Within r²SCAN+rVV10, Fm-3m Al (110)/Fm-3m K2SiF6 (110), coincidence cell 2 is found to have a shortest distance across of 2.17 Å and an interface dipole of 1.31 eV.
Fm-3m Cu (100)/R-3m RbTmO2 (10-14), coincidence cell 3 was studied in r²SCAN+rVV10, where its shortest distance across equals 2.01 Å and its interface dipole equals 2.88 eV.